Simulation summary

crystal	symmetry	system	theory	remark	volume per atom [Å³/atom]
InCuSn₂	P4/mmm, tetragonal	-	HSE	-	23.1
Ir2RhCo2	Cmcm	-	HISS	doubtful: the cell isn't fully relaxed	13.7
NaGaBr3	C2/m	-	GGA-PBEsol	-	34.2
Cs₃SO₄F	P4̄3m, cubic	-	PBEsol+D4	-	22.3
CSi9	Imm2	-	GFN1-xTB (tight binding)	-	19.4
Hg₃As₂BrCl	P1, triclinic	-	LDA	-	27.3
Ba2Mg2P2O	I4/mmm	-	vdW-DF2	-	24.2
BaSiSe₃	C2/m, monoclinic	-	MS-PBEl	-	30.9
SrN₆	Fddd, orthorhombic	-	GGA-PBEsol	-	14.7
HfTaGaC	P-3m1	-	PET-MAD-S 1.6 (machine-learned potential)	-	15.2
SnZrBa₂O₆	Fm3̄m, cubic	pressure: 6 GPa	MS-B86bl	-	14.2
C₂BiSbO₆	R3m, rhombohedral	-	HSE06+D3	-	13.5